Simulation summary

orthorhombic Mg$_2$PdGa$_8$ (Cmmm, No. 65) by DFT (r2SCAN) → density of states within about 0.4 eV of the Fermi level 0.334 states/eV per atom
hexagonal disodium peroxide (NaO) (P6$_3$/mmc, No. 194) by MACE-MPA-0 (machine-learned potential) → energy of formation -1.19 eV/atom; vs lab value: Na2O2 (P-62m): formation enthalpy = -510.9 kJ/mol (298 K)
monoclinic ordered W$_{0.6}$Mo$_{0.4}$S$_{1.4}$Se$_{0.6}$ (Cm, No. 8), free-standing 2D crystal, 1 ML by rVV10 → energy of formation -0.71 eV/atom
LaRhSi (P213), (001) surface, 9.5 Å film by hybrid DFT (HSE06) → calculated band gap 0.00 eV; vs lab value: bulk LaRhSi (cubic, P213): band gap = 0 eV (a metal, no gap)
monoclinic LiSc$_2$RuO$_6$ (P2$_1$/c, No. 14), zirconium at the scandium position, 1 out of 8 by r²SCAN+D3(BJ) (remark: not the ground state; doubtful: it includes the strain energy of another functional's geometry) → substitution energy -0.59 eV
TiCoAl$_2$, thin (11-20)-oriented layer, thickness: approx. 8 Å, indexing: ordered cell, substitution: Ge for outermost Al by DFT-PBEsol → mean distance to the nearest neighbour 2.482 Å, height between the outermost atoms 6.946 Å, distance from a replaced site to the nearest atom of the rest of the film 2.441 Å
monoclinic ordered Ga$_{0.5}$Al$_{0.5}$P$_{0.5}$Sb$_{0.5}$ (Cm, No. 8) by r²SCAN+rVV10 → calculated band gap 0.59 eV
triclinic MgGa$_2$S$_2$Se$_2$ (P1, No. 1) by DFT-PBEsol → volume 23.4 Å³/atom